Simulation summary

| compound | case | functional | remark | result |
|---|---|---|---|---|
| HfO₂(1̄11) (monoclinic, hydroxylated, 2.3 terminal OH nm⁻² + 2.3 bridging OH nm⁻²) | Hf atom (in C8H18HfO2; bonded to 2 O, and to 3 O of the surface) of the adsorbed product of the step O-H* + O-Hf(OtBu)3* → (O)2Hf(OtBu)2* + tBuOH (earlier: Hf(OtBu)4 binds at O-H and loses OtBu as tBuOH), coverage 0.76 per nm² | r²SCAN ΔSCF on r²SCAN+rVV10 geometries | its lab check passed, but had no case like this; the product may have lower forms; less sure for a transition metal in a compound | Hf 4f7/2 BE shift from the substrate signal -0.33 eV; initial-state component of the Hf 4f7/2 binding energy shift with respect to the substrate line -0.54 eV; final-state relaxation term in BE(Hf 4f7/2) − BE(substrate Hf 4f7/2) 0.21 eV |
| amorphous Al₂O₃ with a surface OH density of 7.2 nm⁻² | Hf atom (bonded to 4 N, and to O of the surface) of intact adsorbed Hf(NEt2)4, coverage 0.45 per nm² | HSE06 ΔSCF on r²SCAN+rVV10 geometries | not checked against measurements; one small patch, and a learned potential made the glass; the surface is metastable, as it has a lower form; at best metastable, as a reacted form is lower; less sure for a transition metal in a compound | core-level Hf 4f7/2 binding-energy shift (relative to Hf bonded to 4 N in gaseous Hf(NEt2)4) -0.54 eV |
| amorphous Ta2O5 with 4.7 OH per nm² | Hf atom (in C6H16HfN2; bonded to 2 N, and to 3 O of the surface) of the adsorbed product of the step O-H* + O-Hf(NEtMe)3* → (O)2Hf(NEtMe)2* + HNEtMe (earlier: Hf(NEtMe)4 binds at O-H and loses NEtMe as HNEtMe), coverage 0.79 per nm² | PBEsol ΔSCF on r²SCAN+rVV10 geometries | not checked against measurements; one small patch, and a learned potential made the glass; the surface is metastable, as it has a lower form; the product may have lower forms; less sure for a transition metal in a compound | ΔEB(Hf 4f7/2) relative to Hf with 4 N nearest neighbors in gas-phase Hf(NEtMe)4 0.22 eV |
| bare In₀.₅Ga₀.₅As(110) surface | Hf atom (bonded to 4 Cl, and to As of the surface) of intact adsorbed HfCl4, coverage 0.69 per nm² | PBEsol ΔSCF on r²SCAN+rVV10 geometries | not checked against measurements; the alloy is an ordered stand-in; less sure, as electrons probably drifted into a level that the hole pulls down; less sure for a transition metal in a compound | Hf 4f7/2 chemical shift referenced to the hafnium atom bonded to 4 Cl in the free HfCl₄ molecule -2.44 eV |